Calculated properties

- titanium palladium silicide TiPd5Si (P4/mmm, No. 123): PBEsol phonon-limited resistivity at 300 K along the best direction 24.13 μΩ cm, ratio of the highest to the lowest resistivity by direction 1.05, phonon-limited resistivity at 77 K by Ziman's formula 3.42 μΩ cm, rise of the phonon-limited resistivity with temperature at 300 K 0.372 % per K, Drude lifetime of the electrons at 300 K 27.1 fs, plasma energy in PBEsol 2.69 eV